Calculated properties

WSi2C3, (010) film, about 14 Å thick (on the ordered crystal's own axes), with Ge for the outermost C / hybrid DFT (HSE06) / density of electronic states g(E) within roughly 0.2 eV on either side of the Fermi level 0.221 states/eV per atom
W3MoC4, (100) thin film, about 7 Å thick ({11-20} on the underlying hexagonal axes) / DFT (r2SCAN) (remark: doubtful) / density of electronic states g(E) within roughly 0.2 eV on either side of the Fermi level 0.340 states/eV per atom
HfZrCoAs, (100) film, about 10 Å thick (on the ordered crystal's own axes), with P for the outermost As / hybrid DFT (HSE06) / density of electronic states g(E) within roughly 0.2 eV on either side of the Fermi level 0.401 states/eV per atom / spin polarization ratio near the Fermi energy 25.58 % / maximum local spin moment 1.585 μB
C16 Al2Cu(101), 3.8 Å film / DFT-LDA / density of electronic states g(E) within roughly 0.2 eV on either side of the Fermi level 0.534 states/eV per atom
MgSc4PdCu2 (R-3m, #166) / r²SCAN+D3(BJ) / density of electronic states g(E) within roughly 0.2 eV on either side of the Fermi level 0.713 states/eV per atom
Nb3SiN (Cmcm, #63) / hybrid DFT (HSE06) / density of electronic states g(E) within roughly 0.2 eV on either side of the Fermi level 0.311 states/eV per atom
Y2GeSb, (001) film, about 8 Å thick (on the ordered crystal's own axes) / GAM / density of electronic states g(E) within roughly 0.2 eV on either side of the Fermi level 0.625 states/eV per atom
VPd2Ag (P4/mmm, #123) / hybrid DFT (HSE06) / density of electronic states g(E) within roughly 0.2 eV on either side of the Fermi level 0.575 states/eV per atom / average electron speed at the Fermi level 5.212 10⁵ m/s